Simulation summary

| compound | symmetry | case | theory | remark | result |
|---|---|---|---|---|---|
| SrCuMnGe2 | I-4m2, no. 119 | (1 0 0) surface plane, t_film = 6.3 Å | HISS | doubtful | spin polarisation near the Fermi level 49.09 % |
| layered hexagonal MgMoN2 | - | titanium incorporated on the molybdenum sublattice, substituted fraction x = 1/8 | r²SCAN | - | lattice constant a 2.922 Å; lattice constant c 10.47 Å; mean distance from the doped site to its 6 nearest neighbours 2.113 Å; change in volume per atom 0.277 % |
| Cu4CoSi2S7 | C2, no. 5 | - | MS1 | not the ground state; doubtful: it includes the strain energy of another functional's geometry | formation energy -0.45 eV/atom |
| YbCuSb | P63/mmc | neutral Cu vacancy, 24-atom cell, from the pure elements | MACE-MPA-0 (machine-learned potential) | - | formation energy 0.35 eV |
| Ga2Ge2O7 | P21/c, no. 14 | - | MACE-MPA-0 (machine-learned potential) | without LO-TO splitting | highest zone-center phonon 956 cm-1 |
| ordered In0.5Al0.5P0.5Sb0.5 | R3m, no. 160 | (11-20) surface plane, t_film = 10.5 Å | LDA | - | electron affinity 4.35 eV |
| Ti2ZnAl | P4/mmm, no. 123 | neutral titanium-on-zinc antisite, supercell size: 32 atoms | vdW-DF2 | - | density of states within about 0.4 eV of the Fermi level 1.000 states/eV per atom |
| La8SiBi5 | I-4 | neutral La vacancy (8-fold site), 28-atom cell | r²SCAN | - | mean outward shift of the defect site's first shell of neighbours 0.021 Å; largest shift of a host atom 0.370 Å |
| Co3Ni2AgAl15 | Cm, no. 8 | - | optB88-vdW | doubtful: it includes the strain energy of another functional's geometry | formation energy -0.17 eV/atom |
| SrCaAuAl | Amm2, no. 38 | - | HSE06 | - | density of states within about 0.2 eV of the Fermi level 0.692 states/eV per atom; mean Fermi velocity 5.239 10⁵ m/s |
| YHfNi | P4/nmm | neutral Ni vacancy, 24-atom cell, from the pure elements | PBEsol | - | formation energy 2.16 eV |
| RbAgH2Br4 | I222, no. 23 | - | r²SCAN | doubtful | hole mass (harmonic mean over directions) 1.976 m_e |
| Ca3MgO4 | Pmmm, no. 47 | arsenic incorporated on the oxygen sublattice (site 2 of 3), substituted fraction x = 1/16 | r²SCAN | - | calculated widest gap near the Fermi level 2.333 eV; calculated gap between filled and empty levels 0.504 eV |
| Y3PdAl5 | P-62m, no. 189 | (10-10) surface plane, t_film = 18.1 Å | PBEsol | - | surface energy 1.56 J/m2 |
| lead sesquioxide | R-3, no. 148 | (11-20) surface plane, t_film = 11.5 Å | PBEsol | - | electron affinity 4.76 eV |
| FeBi2 | I4/mcm, no. 140 | tin incorporated on the bismuth sublattice, substituted fraction x = 1/16 | LDA | - | density of states within about 0.4 eV of the Fermi level 0.994 states/eV per atom; spin polarisation near the Fermi level -51.87 %; largest spin moment on one atom 2.210 μB |